Task: estimate the GLLB-SC result for ilmenite-type NaNbO3 [R-3] (remark: doubtful).
Answer: mean electron mass 2.52 electron masses

Task: estimate the HSEsol result for Cs6AuCuO2 [#187] (+1% biaxial strain parallel to (0001)).
Answer: calculated band gap 2.38 eV

Task: estimate the r2SCAN result for HfTiVN3 [I4mm] (-1.2% biaxial strain in the (001) plane).
Answer: lattice constant a 3.011 Å, lattice constant c 13.15 Å, density 8.895 g/cm³, mean distance to the nearest neighbour 2.067 Å, shortest distance from V to its first shell of neighbours 2.065 Å and longest distance from V to its first shell of neighbours 2.335 Å

Task: estimate the r2SCAN result for KNaBeF4 [#173].
Answer: lattice constant a 5.286 Å, lattice constant c 8.691 Å, density 2.323 g/cm³ and mean distance to the nearest neighbour 1.798 Å